Compound	Space group	Functional	Mean phonon frequency (Cs) [cm-1]	Mean phonon frequency (Mn) [cm-1]	Mean phonon frequency (V) [cm-1]	Mean phonon frequency (O) [cm-1]	Mean phonon frequency (Br) [cm-1]
Cs2MnV2O6Br2	Cmm2	r2SCAN+U	52	150	408	416	81